{"formula": "Sc3Hf2ZrN6", "sg": "C2/m", "case": "neutral Sc vacancy (site 1 of 2), 36-atom cell, from the pure elements", "xc": "r2SCAN", "formation energy E_f [eV]": 3.81}
{"formula": "V2W3N5", "sg": "P-6m2", "case": "Sn substituting for V, 1 in 8", "xc": "PBEsol", "remark": "doubtful: the cells may differ in a second way, such as a distortion that only some of them made, so their differences needn't come from the stated change", "electronic DOS in a window of about ±0.4 eV centered on the Fermi energy [states/eV per atom]": 0.410}
{"formula": "orthorhombic Ba2CaMgGe2", "sg": "Pmc2_1", "xc": "PBEsol", "atomic volume [Å3/atom]": 29.7}
{"formula": "Ba2Ti2PN3", "sg": "Imma", "xc": "r2SCAN", "remark": "doubtful: the cell and its end members may not have kept one structure", "BaTiN2–BaTiP2 mixing energy (P4/nmm endmembers as reference) [meV atom⁻¹]": 103.8}
{"formula": "rhombohedral SrMnF6", "sg": "R-3m", "case": "(11-20) surface, thickness t = 7.1 Å", "xc": "HSE06", "net spin moment [μB/atom]": 0.38}
{"formula": "orthorhombic MgVO3", "sg": "Cmcm", "case": "molybdenum dopant on a magnesium site, 16.7% Mo substitution", "xc": "PBEsol+SOC", "cell spin magnetic moment [μ_B]": 7.995, "highest spin magnetic moment among all atomic sites [μ_B]": 1.828, "magnitude of the largest atomic orbital magnetic moment [μ_B]": 0.029}
{"formula": "tetragonal Ti3Cu", "sg": "P4/mmm", "case": "(110) surface, thickness t = 6.1 Å", "xc": "HSE06", "calculated electronic band gap [eV]": 0.00}
{"formula": "monoclinic TiGeN2O", "sg": "Cc", "xc": "PBEsol", "formation enthalpy [eV per atom]": -1.21}
{"formula": "hexagonal MgAl2B6", "sg": "P6/mmm", "case": "(10-10) surface, thickness t = 13.6 Å", "xc": "MS-B86bl", "remark": "doubtful: it includes the strain energy of another functional's geometry", "E_surf [J m-2]": 2.73}
{"formula": "HfZr7N8O4", "sg": "Imm2", "xc": "HSE06", "atomic volume [Å3/atom]": 17.6}
{"formula": "hexagonal La3CoAl3Sn2", "sg": "P-62m", "case": "(10-10) surface, thickness t = 19.2 Å", "xc": "HSE12s", "remark": "doubtful: it includes the strain energy of another functional's geometry", "E_surf [J m-2]": 0.93}
{"formula": "hexagonal MgAu6Ag", "sg": "P-6m2", "case": "neutral gold vacancy defect (site 2 of 2), 24-site supercell", "xc": "HSE06", "electronic DOS in a window of about ±0.4 eV centered on the Fermi energy [states/eV per atom]": 0.231}
{"formula": "InGa3AlP5", "sg": "Imm2", "xc": "r2SCAN", "formation enthalpy [eV per atom]": -0.52}
{"formula": "tetragonal LaPd5Al2", "sg": "I4/mmm", "xc": "PET-MAD-S 1.6 (machine-learned potential)", "K0 [GPa]": 116}
{"formula": "trigonal diiron silicide", "sg": "P-3m1", "case": "iridium dopant on an iron site (next to 2 Fe and 6 Si), 1/24 substitution", "xc": "HSE06", "electronic DOS in a window of about ±0.4 eV centered on the Fermi energy [states/eV per atom]": 0.369, "spin polarization near EF [%]": -24.83, "cell spin magnetic moment [μ_B]": 51.2, "highest spin magnetic moment among all atomic sites [μ_B]": 3.021}
{"formula": "orthorhombic NbMo3S4Se4", "sg": "Pmm2", "case": "neutral selenium antisite on the molybdenum site (site 1 of 3), 24-site supercell", "xc": "r2SCAN+D3(BJ)", "electronic DOS in a window of about ±0.4 eV centered on the Fermi energy [states/eV per atom]": 0.442}